DFT results

Within PBEsol ΔSCF on r2SCAN+rVV10 geometries, a surface Ru atom (bonded to H, 6 Al and 4 Ru, and to C and N of the adsorbate; 0.2 Å above the adsorbate-free surface's top heavy atom) beside reacted Ta(NMe2)5 (split into C8H24N4Ta (on Al and Ru), C2H5N (on Al and Ru) and H (on Ru)) on clean RuAl(110) surface (coverage 1.00 per nm²) (remark: its lab check passed, but had no case like this; other products may be lower) is found to have a Ru 3d5/2 binding energy shift relative to the substrate peak of 0.86 eV.